With GGA-PBEsol, we obtain for a neutral Ca-site vacancy in Ca₂Ni₃AgSb₄ (space group P4̄m2) (30-atom supercell) an average DOS within approximately ±0.4 eV of the Fermi level of 0.532 states/eV per atom.
With PET-OMAD-S (machine-learned potential), we obtain for CaLaZnIn (space group F-43m) a volume per atom of 26.6 Å3/atom.
With PET-OMat-S (machine-learned potential), we obtain for Hf2Nb2C3 (space group C2/m) (remark: without LO-TO splitting) a highest-frequency Γ mode without LO–TO splitting of 665 cm^-1.
Calculations on In₄GaAlSb₆ (space group P3m1) with GGA-PBEsol yield an elastic tensor component C33 of 84.34 GPa, an elastic tensor component C44 of 20.10 GPa, a ν (Hill average) of 0.287 and an empirically estimated Vickers hardness of 3.375 GPa.
Calculations on Mg₂InN(112̄0) surface (space group R3̄m) (8.0 Å slab) with TM (remark: doubtful) yield an average DOS within approximately ±0.2 eV of the Fermi level of 0.206 states/eV per atom.
Calculations on a thin (101̄0)-oriented layer of La₆AlSb₂ (~7 Å thick, indexed on the ordered crystal's axes, outermost La replaced by Y) with EV93 yield a vacuum work function of 2.72 eV.
With r²SCAN, we obtain for LiGaO₂ (space group R3m) a highest phonon frequency at q = 0 for the cell used in the calculation of 757.0 cm^-1.
With sX-LDA, we obtain for MnC₆N₆H₈O₂ (space group C2/m) a calculated widest band gap in the vicinity of the Fermi level of 5.474 eV, a calculated E_gap (HOMO-LUMO) of 5.474 eV and a largest on-site spin moment of 4.688 Bohr magnetons.
With DFT-LDA, we obtain for substitutional Ge on the Ga site in GaBP₂ (space group Pmc2₁) (1/8 substitution) (remark: doubtful: it includes the strain energy of another functional's geometry) an energy of substitution of 1.18 eV.
With SevenNet-0 (machine-learned potential), we obtain for LiTaO₂(112̄0) surface (space group P6₃/mmc) (5.8 Å slab) a surface energy γ of 1.49 J/m2.
Calculations on CsAgS₃(0 0 1) surface (space group C2/c) (10.3 Å slab) with SCAN+rVV10 yield an ionization energy of 4.80 eV.
With DFT-LDA, we obtain for a neutral Te-on-Se antisite (6-fold site) in Sb6Se2Te7 (space group Cm) (45-atom cell, from the pure elements) (remark: doubtful: it includes the strain energy of another functional's geometry) a formation energy of 0.24 eV.
With r²SCAN, we obtain for a sheet of GeSe a lattice constant a of 3.633 Å and a z_max − z_min of the atomic positions of 1.425 Å.
Calculations on MgNiIn₅ (space group P4/mmm) with WC yield an average DOS within approximately ±0.4 eV of the Fermi level of 0.436 states/eV per atom.
Calculations on HfTiPt3Ni3 (space group Fmmm) with BEEF-vdW (remark: doubtful: it includes the strain energy of another functional's geometry) yield a heat of formation of -0.73 eV atom⁻¹.
Calculations on YSc2Hf3N6 (space group C2/m) with GGA-PBEsol (remark: without LO-TO splitting) yield a highest-frequency Γ mode without LO–TO splitting of 600 cm^-1.